Calculated properties

Compound; Space group; Theory; Result
Zr2Cu2GeSiP2; P-4m2; r2SCAN; "Zr 4d contribution to N(EF) in states per eV per Zr atom 0.25; Cu 3d contribution to N(EF) in states per eV per Cu atom 0.033; Ge 4s contribution to N(EF) in states per eV per Ge atom 0.014; Ge 4p contribution to N(EF) in states per eV per Ge atom 0.088; Si 3p contribution to N(EF) in states per eV per Si atom 0.099; P 3p contribution to N(EF) in states per eV per P atom 0.078"
AgTiF5; C2/c, #15; r2SCAN shifted to the HSE06 gap; "refractive index in the long-wavelength limit 1.67; clamped-ion dielectric permittivity ε(∞) 2.78; index of refraction at 589 nm 1.72; long-wavelength birefringence 0.156; double refraction for 589 nm light 0.197; Abbe's number 15"